[HISS] CaPtGa2, (010) film, about 10 Å thick, with Eu for the outermost Ca: magnetic moment per atom = 0.92 μ_B/atom